HP-clinoenstatite MgSiO3, C-on-O substitution (4-fold site), 1 out of 24 | r²SCAN+D3(BJ) (remark: doubtful: it includes the strain energy of another functional's geometry) | substitution energy E_sub 9.24 eV
Sn4Ir4Ti4LiNa3 [P-43m, cubic] | HSE06 hybrid DFT | median photon energy of the optical transitions 3.985 eV | energy of mixing ΔE_mix (reference states: LiTiIrSn and NaTiIrSn, both in space group F-43m) 6.130 meV per atom
D011 Al3Ni, (001)-oriented surface, t_film = 12.0 Å | r2SCAN meta-GGA | mean NN distance 2.385 angstrom | slab thickness between the outermost nuclei 10.32 angstrom | minimum atomic pair distance r_min 2.289 angstrom
LaTi2Ga4 [I4/mmm], (100) surface, 13.7 Å film | HSE06 hybrid DFT | calculated band gap Eg 0.00 eV
Co2TiP2 [P-3m1, trigonal] | vdW-DF2 | average DOS within approximately ±0.4 eV of the Fermi level 0.853 states/eV per atom
CoFeSi, (010)-oriented slab, approx. thickness 7 Å, Zr instead of the outermost Co | PBEsol+DMFT | highest long-lived on-site d-electron moment in the paramagnetic (PM) phase 1.280 μB | maximum short-time (τ = 0) d-shell moment 2.092 μB | quasiparticle mass renormalisation 2.219
Ta2PdSe6 [C2/m], S substituting for Se (site 2 of 3), 1 in 18 | MS0 | average DOS within approximately ±0.4 eV of the Fermi level 0.144 states/eV per atom
ordered V7W0.5Mo0.5 [Cmmm, orthorhombic], neutral vanadium-site vacancy (site 5 of 6), supercell of 32 atoms | r²SCAN+SOC | average DOS within approximately ±0.4 eV of the Fermi level 1.385 states/eV per atom
wurtzite-stannite ZnCu2SiSe4 | r2SCAN meta-GGA | calculated largest energy gap near the Fermi level 0.919 eV | calculated electronic gap between occupied and empty levels 0.919 eV; vs measured: band gap = 2.2 eV (wurtz-stannite, 300 K, indirect)
TaTi8 [I4/mmm, tetragonal], (110)-oriented surface, t_film = 12.2 Å | DFT (PBEsol) | surface energy γ 1.79 J m⁻²
TlMoOI4 [C2, monoclinic], nanosheet, 3L | rVV10 (remark: not the ground state) | highest spin moment of any atom 0.477 μB
HfIn2 [Cmmm] | r²SCAN+SOC (remark: doubtful: it includes the strain energy of another functional's geometry) | E_form -0.23 eV/atom
PdCu5Zn6 [Cmmm], (010) surface, 17.2 Å film | SG4 (remark: doubtful: it includes the strain energy of another functional's geometry) | surface energy γ 1.59 J m⁻²
IrLa2Ca [R-3m, rhombohedral], (11-20)-oriented surface, t_film = 4.1 Å | HSE12+SOC | work function Φ 2.73 eV
Al3Cu2RhSc2Zr [Amm2, orthorhombic] | BLYP (remark: doubtful: it includes the strain energy of another functional's geometry) | energy of mixing ΔE_mix (reference states: Zr3RhCu2Al3 and Sc3RhCu2Al3, both in space group P-62m) 10.67 meV per atom
Al6AsP5 [R3] | MS2 | directional harmonic mean hole mass ⟨1/mh*⟩⁻¹ 0.457 m_0
Ge4P7N [R3] | PBEsol+D3(BJ) | average DOS within approximately ±0.4 eV of the Fermi level 0.264 states/eV per atom
FeCaB [P4/nmm, tetragonal], neutral Ca interstitial, vs. pure elements, 24 atoms/cell | SevenNet-0 (machine-learned potential) | defect formation enthalpy ΔHf 3.57 eV
CsHg2InSe4 [I222], (100) surface, 13.7 Å film | HSE06 hybrid DFT | calculated band gap Eg 2.63 eV
Hf3ZrSe3Te5 [P3m1], I substituting for Te (site 1 of 5), 1 in 20 | HSE06+D3(BJ) | average DOS within approximately ±0.4 eV of the Fermi level 0.192 states/eV per atom
AlMoWTi [F-43m, cubic], (110)-oriented surface, t_film = 8.8 Å | r²SCAN+SOC | surface energy γ 2.29 J m⁻²
Ti2Cr2C3 [C2/m], (001) surface, 14.4 Å film | mBEEF | calculated band gap Eg 0.00 eV
Mo3VHf2Si3 [Amm2, orthorhombic] | DFT (PBEsol) | E_form -0.57 eV/atom
Pt4NiAl4Co [Amm2] | r2SCAN meta-GGA (remark: doubtful: the cell and its end members may not have kept one structure) | energy of mixing ΔE_mix (reference states: Pt4NiAl5 and Pt4NiCo5, both in space group Cmmm) -36.47 meV per atom
R-Nb2O5 [C2/m, monoclinic], Se-on-O substitution (next to 3 Nb), 1 out of 30 | HSE06 hybrid DFT | substitution energy E_sub 5.03 eV
In6GaAlN8 [Pm], neutral N vacancy (site 7 of 8), 32-atom cell | HSE06 hybrid DFT | calculated largest energy gap near the Fermi level 1.496 eV | calculated electronic gap between occupied and empty levels 0.000 eV
CuCNS [P63mc, hexagonal], Sb-on-Cu substitution, 1 out of 8 | optPBE-vdW (remark: doubtful: it includes the strain energy of another functional's geometry) | substitution energy E_sub 2.47 eV
SnGeS2Se2 [P21/m, monoclinic], nanosheet, 3L | rVV10 (remark: doubtful) | electron affinity χ 6.10 eV
MgCdSeTe [R3m], (11-20) surface, 4.4 Å film | r2SCAN meta-GGA | IP 6.12 eV
RuO2 [C2/m] | PBEsol+DMFT | highest long-lived on-site d-electron moment in the paramagnetic (PM) phase 0.649 μB | maximum short-time (τ = 0) d-shell moment 1.722 μB | quasiparticle mass renormalisation 1.604
Cs2NaVF6 [R-3m], neutral V vacancy (site 2 of 2), 40-atom cell | r2SCAN meta-GGA | net spin magnetisation per cell 3 μB | highest spin moment of any atom 1.384 μB
K2NiF4-type VSr2O4, (001)-oriented surface, t_film = 6.3 Å | r2SCAN meta-GGA | surface energy γ 0.73 J m⁻²